Compound & Functional & Remark & Result & experimental value \\
\hline
1L-PtSe$_2$ contacted by HfTe$_2$ & r2SCAN+rVV10 with HSE06 band edges & this method failed a lab check: a barrier's change between two contacts, against spectra & electron barrier 0.794 eV; hole barrier 0.947 eV & - \\
P4/nmm HfSiS(001) on I-42d ZnGeP2(100) & r2SCAN+rVV10 with HSE06 band edges & this method failed a lab check: a barrier's change between two metals on one substrate & electron barrier 1.13 eV; hole barrier 0.733 eV & - \\
Ta (110)/bixbyite-structured Y$_2$O$_3$ (110) & r2SCAN+rVV10 with HSE06 band edges & - & electron barrier 1.55 eV & - \\
monolayer ZrS2 on CoSi2(111) & r2SCAN+rVV10 with HSE06 band edges & this method failed a lab check: a barrier's change between two contacts, against spectra & electron barrier 0.420 eV; hole barrier 1.57 eV & - \\
Pd (001)/rock salt-structured NaCl (001) & r2SCAN+rVV10 with HSE06 band edges & - & electron barrier 2.84 eV & - \\
Ti$_6$O (10$\bar{1}$0)/hexagonal GaN (10$\bar{1}$0) & r2SCAN+rVV10 with HSE06 band edges & this method failed a lab check: a barrier's change between two metals on one substrate & electron barrier 0.540 eV; hole barrier 2.66 eV & - \\
bcc W (110)/ThO$_2$ (111), lattice match 2 & r2SCAN+rVV10 with HSE06 band edges & this method failed a lab check: a barrier's change between two metals on one substrate & electron barrier 2.16 eV; hole barrier 3.87 eV & - \\
Ti3SiC2 on AlGaAs2(001) & r2SCAN with HSE06 band edges & this method failed a lab check: a barrier's change between two contacts on one III–V crystal; this method failed a lab check: a barrier's change between two nitrides or other such compounds on Si or Ge & electron barrier 0.717 eV; hole barrier 1.02 eV & - \\
PrH$_2$ (111)/CaGeN$_2$ (101), lattice match 2 & r2SCAN+rVV10 with HSE06 band edges & this method failed a lab check: a barrier's change between two metals on one substrate; 4f levels left out & electron barrier 1.96 eV; hole barrier 2.05 eV & - \\
Ta$_2$Ni (110)/rhombohedral GeTe (11$\bar{2}$0) & r2SCAN+rVV10 with HSE06 band edges & this method failed a lab check: a barrier's change between two metals on one substrate & electron barrier 0.818 eV & - \\
ThSe (100)/HfSiO$_4$ (110) & r2SCAN+rVV10 with HSE06 band edges & this method failed a lab check: a barrier's change between two metals on one substrate & electron barrier 1.51 eV; hole barrier 5.78 eV & - \\
Pd (111)/scheelite-structured CaMoO$_4$ (001) & r2SCAN+rVV10 with HSE06 band edges & - & electron barrier 1.14 eV & - \\
Cr$_3$Si (110)/GaAs (110) & r2SCAN+rVV10 with HSE06 band edges & this method failed a lab check: a barrier's change between two metals on one substrate & electron barrier 0.678 eV; hole barrier 0.628 eV & - \\
TbHg (110)/BeP$_2$ (110) & r2SCAN+rVV10 with HSE06 band edges & this method failed a lab check: a barrier's change between two metals on one substrate; 4f levels left out & electron barrier 0.652 eV; hole barrier 0.897 eV & - \\
interface between K and BP (110) & r2SCAN with HSE06 band edges & this method failed a lab check: a barrier's change between two contacts on one III–V crystal; this method failed a lab check: a barrier's change between two nitrides or other such compounds on Si or Ge & electron barrier 1.14 eV; hole barrier 0.805 eV & - \\
Im-3m Mo(100) on C2/m Al2O3(100) & r2SCAN+rVV10 with HSE06 band edges & this method failed a lab check: a barrier's change between two metals on one substrate & electron barrier 1.72 eV; hole barrier 4.91 eV & - \\
CuAl (11$\bar{2}$)/RbErS$_2$ (10$\bar{1}$4) & r2SCAN+rVV10 with HSE06 band edges & this method failed a lab check: a barrier's change between two metals on one substrate; 4f levels left out & electron barrier 0.761 eV; hole barrier 2.40 eV & - \\
P63/mmc C(0001) on Pnma Sr2Si(001) & r2SCAN+rVV10 with HSE06 band edges & this method failed a lab check: a barrier's change between two metals on one substrate & electron barrier 0.645 eV; hole barrier 0.147 eV & - \\
NiAs (10$\bar{1}$1)/InS (100) & r2SCAN+rVV10 with HSE06 band edges & this method failed a lab check: a barrier's change between two metals on one substrate & electron barrier 0.0555 eV; hole barrier 1.83 eV & - \\
Mo (110)/antifluorite-structured Na$_2$O (111) & r2SCAN+rVV10 with HSE06 band edges & - & electron barrier 2.43 eV & - \\
Fe (110)/CdTe (110), lattice match 2 & r2SCAN+rVV10 with HSE06 band edges & this method failed a lab check: a barrier's change between two metals on one substrate & electron barrier -0.0206 eV; hole barrier 1.31 eV & Fe on CdTe: Schottky barrier for electrons = 0.78 eV (300 K, n-type; average where reported values spread) \\
NbIr (101)/SrCaGe (001) & r2SCAN+rVV10 with HSE06 band edges & this method failed a lab check: a barrier's change between two metals on one substrate & electron barrier 0.538 eV; hole barrier 0.318 eV & - \\
CuAu (101)/paratellurite-structured TeO$_2$ (100) & r2SCAN+rVV10 with HSE06 band edges & - & electron barrier 1.95 eV & - \\
TaC (100)/BiOCl (001) & r2SCAN+rVV10 with HSE06 band edges & this method failed a lab check: a barrier's change between two metals on one substrate & electron barrier -0.444 eV; hole barrier 3.81 eV & - \\
Au (111)/Ba$_3$SiO$_5$ (110), lattice match 2 & r2SCAN+rVV10 with HSE06 band edges & this method failed a lab check: a barrier's change between two metals on one substrate & electron barrier 3.06 eV; hole barrier 1.88 eV & - \\
Nb (110)/BaMgF$_4$ (010) & r2SCAN+rVV10 with HSE06 band edges & this method failed a lab check: a barrier's change between two metals on one substrate & electron barrier 2.09 eV; hole barrier 7.37 eV & - \\
Ag (110)/LiO (10$\bar{1}$0) & r2SCAN+rVV10 with HSE06 band edges & this method failed a lab check: a barrier's change between two metals on one substrate & electron barrier 2.83 eV; hole barrier 1.54 eV & - \\
Cu (111)/ZrSe$_2$ (0001) & r2SCAN+rVV10 with HSE06 band edges & this method failed a lab check: a barrier's change between two metals on one substrate & electron barrier 0.142 eV; hole barrier 0.703 eV & - \\
1L-ZrS$_2$ contacted by VS$_2$ & r2SCAN+rVV10 with HSE06 band edges & this method failed a lab check: a barrier's change between two contacts, against spectra & electron barrier 0.586 eV; hole barrier 1.40 eV & - \\
interface between Mo and Ga$_2$AsSb (001) & r2SCAN with HSE06 band edges & this method failed a lab check: a barrier's change between two contacts on one III–V crystal; this method failed a lab check: a barrier's change between two nitrides or other such compounds on Si or Ge & electron barrier 0.227 eV; hole barrier 0.185 eV & - \\
P63/mmc Zn(0001) on R-3m NaRhO2(0001) & r2SCAN+rVV10 with HSE06 band edges & this method failed a lab check: a barrier's change between two metals on one substrate & electron barrier 2.09 eV; hole barrier 1.16 eV & - \\
1L-Sb$_2$Te$_3$ contacted by Pb (111) & r2SCAN+rVV10 with HSE06 band edges & this method failed a lab check: a barrier's change between two contacts, against spectra & electron barrier -0.241 eV; hole barrier 0.975 eV & - \\